{"formula": "Hf1 N2 Ti1 Zr2(010) slab", "sg": "#38", "case": "7.7 Å thin film", "xc": "PBE", "surface energy [J/m2]": 2.2}
{"formula": "Ge1 Sn1(11-20) slab", "sg": "#194", "case": "4.1 Å thin film", "xc": "r2SCAN", "remark": "doubtful: it includes the strain energy of another functional's geometry", "surface energy [J/m2]": 0.4}
{"formula": "ZnAl2", "sg": "P-3m1", "case": "(10-10) surface, 9.7 Å film", "xc": "PBE+D3", "remark": "doubtful: it includes the strain energy of another functional's geometry", "surface energy [J/m2]": 1.2}
{"formula": "scheelite ThGeO4(001) slab", "case": "11.5 Å thin film", "xc": "MACE-MPA-0+D3(BJ) (machine-learned potential)", "surface energy [J/m2]": 1.1}
{"formula": "B3 AlP(110) slab", "case": "3.9 Å thin film", "xc": "r²SCAN+D3(BJ)", "remark": "doubtful: it includes the strain energy of another functional's geometry", "surface energy [J/m2]": 1.0}
{"formula": "Cr1 Cu1 S2(11-20) slab", "sg": "#160", "case": "6.9 Å thin film", "xc": "r2SCAN", "surface energy [J/m2]": 0.8}
{"formula": "Pt1 Te2(10-10) slab", "sg": "#164", "case": "7.0 Å thin film", "xc": "CHGNet 0.3.0 (machine-learned potential)", "surface energy [J/m2]": 0.4}
{"formula": "As1 Ga1 In1 P1(11-20) slab", "sg": "#156", "case": "8.1 Å thin film", "xc": "SevenNet-0+D3(BJ) (machine-learned potential)", "surface energy [J/m2]": 0.6}
{"formula": "F1 La1 Te1(100) slab", "sg": "#129", "case": "6.4 Å thin film", "xc": "PBE+D3(BJ)", "remark": "doubtful: it includes the strain energy of another functional's geometry", "surface energy [J/m2]": 0.9}
{"formula": "Hf1 O2(001) slab", "sg": "#61", "case": "15.3 Å thin film", "xc": "rSCAN", "remark": "doubtful: it includes the strain energy of another functional's geometry", "surface energy [J/m2]": 1.9}
{"formula": "Ca1 F4 Sr1(11-20) slab", "sg": "#166", "case": "4.0 Å thin film", "xc": "PBEsol", "surface energy [J/m2]": 0.5}
{"formula": "Al2 As4 Ga3 P1(11-20) slab", "sg": "#160", "case": "8.1 Å thin film", "xc": "SevenNet-l3i5 (machine-learned potential)", "surface energy [J/m2]": 0.6}
{"formula": "δ-WC(11-20) slab", "case": "7.3 Å thin film", "xc": "PET-MAD-S 1.6 (machine-learned potential)", "surface energy [J/m2]": 4.0, "lab value": "WC (P-6m2): mean surface energy = 2.8 J/m²"}
{"formula": "B-type Sc2O3(100) slab", "case": "17.2 Å thin film", "xc": "PET-MAD-S 1.6 (machine-learned potential)", "surface energy [J/m2]": 1.3}
{"formula": "vacancy-ordered double perovskite Cs2SnCl6(111) slab", "case": "17.9 Å thin film", "xc": "PBEsol", "surface energy [J/m2]": 0.1}
{"formula": "Mo2 Ta1(110) slab", "sg": "#69", "case": "3.9 Å thin film", "xc": "PBE", "surface energy [J/m2]": 2.9}
{"formula": "CaF2-type NiSi2(110) slab", "case": "7.7 Å thin film", "xc": "LDA", "remark": "doubtful: it includes the strain energy of another functional's geometry", "surface energy [J/m2]": 1.5}
{"formula": "Ge2 Si2 Ta1 W1(010) slab", "sg": "#38", "case": "9.3 Å thin film", "xc": "PBE", "remark": "doubtful: it includes the strain energy of another functional's geometry", "surface energy [J/m2]": 1.9}
{"formula": "wurtzite CdO(11-20) slab", "case": "3.6 Å thin film", "xc": "PBEsol", "surface energy [J/m2]": 0.6, "lab value": "CdO (Fm-3m): mean surface energy = 0.5 J/m² (rough surface enthalpy from heat of dissolution of powder, heat of solution calorimetry)"}
{"formula": "C54-TiSi2(001) slab", "case": "8.5 Å thin film", "xc": "PBEsol", "remark": "doubtful: it includes the strain energy of another functional's geometry", "surface energy [J/m2]": 2.1}
{"formula": "Ge1 Sc2 Se2 Te2(010) slab", "sg": "#44", "case": "8.6 Å thin film", "xc": "optB88-vdW", "surface energy [J/m2]": 0.4}
{"formula": "Co1 Ge1 Pd1 Si1(110) slab", "sg": "#99", "case": "9.3 Å thin film", "xc": "LDA", "remark": "doubtful: it includes the strain energy of another functional's geometry", "surface energy [J/m2]": 1.3}
{"formula": "MgSnN2", "sg": "P-6m2", "case": "(11-20) surface, 7.5 Å film", "xc": "WC", "surface energy [J/m2]": 1.1}
{"formula": "Li(110) slab", "sg": "#229", "case": "9.7 Å thin film", "xc": "PET-MAD-S 1.6 (machine-learned potential)", "surface energy [J/m2]": 0.5}
{"formula": "beta-CuCl(10-10) slab", "case": "6.6 Å thin film", "xc": "LDA+U", "remark": "doubtful: it includes the strain energy of another functional's geometry", "surface energy [J/m2]": 0.2}
{"formula": "Mg2 S3 Te3 Zn4(010) slab", "sg": "#8", "case": "6.2 Å thin film", "xc": "PBEsol", "surface energy [J/m2]": 0.3}
{"formula": "C1 N2 Ti3(001) slab", "sg": "#71", "case": "4.5 Å thin film", "xc": "MACE-MPA-0 (machine-learned potential)", "surface energy [J/m2]": 3.0}
{"formula": "t-ZrO2(100) slab", "case": "5.4 Å thin film", "xc": "PET-OMat-S (machine-learned potential)", "surface energy [J/m2]": 1.6, "lab value": "ZrO2 (tetragonal, P42/nmc): mean surface energy = 0.9 J/m² (powder, nanostructure, surface enthalpy, nanocrystalline, area from XRD crystallite size, oxide melt solution calorimetry)"}
{"formula": "Al2 As1 In1 P2(11-20) slab", "sg": "#156", "case": "4.0 Å thin film", "xc": "LDA", "remark": "doubtful: it includes the strain energy of another functional's geometry", "surface energy [J/m2]": 0.8}
{"formula": "As2 Na2 Pd1(100) slab", "sg": "#63", "case": "6.0 Å thin film", "xc": "PET-MAD-S 1.6+D3(BJ) (machine-learned potential)", "surface energy [J/m2]": 0.4}
{"formula": "La1 O4 Ta1(010) slab", "sg": "#13", "case": "5.7 Å thin film", "xc": "vdW-DF-C09", "surface energy [J/m2]": 0.9}
{"formula": "ZrGa2", "sg": "Cmmm", "case": "(010) surface, 6.5 Å film", "xc": "PBEsol", "remark": "doubtful: it includes the strain energy of another functional's geometry", "surface energy [J/m2]": 1.4}